compound, space group, system, functional, remark, result
ThSi2-type YSi2, -, "Re substitutional on Si (ReSi), 1/20 substitution", r²SCAN, -, density of states within about 0.4 eV of the Fermi level 0.427 states/eV per atom
cubic Ir2ZnGa, Fm-3m, "neutral antisite Ir on the Zn sublattice (IrZn), 32 atoms per supercell, pure elements as reference", r2SCAN+SOC, doubtful, defect formation energy 1.80 eV
hexagonal Ru7B3, P63mc, -, r²SCAN, -, density of states within about 0.4 eV of the Fermi level 0.817 states/eV per atom
monoclinic Sr2Sn3O8, C2/m, -, SCAN+rVV10, -, theoretical widest gap near the Fermi level 2.935 eV; theoretical gap between filled and empty levels 2.935 eV